| crystal | system | functional | minimum bond distance r_min(Cu–Cu) [Å] | upper end of the Cu–Cu bond-length range [Å] | d(Cu–O_ads) [Å] |
|---|---|---|---|---|---|
| clean (100) surface of copper | surface Cu atom (bonded to 8 Cu, and to O of the adsorbate; 0.1 Å above the adsorbate-free surface's top heavy atom) beside intact adsorbed EtOH, at a coverage of 0.99/nm² | r2SCAN+rVV10 | 2.53 | 2.57 | 2.16 |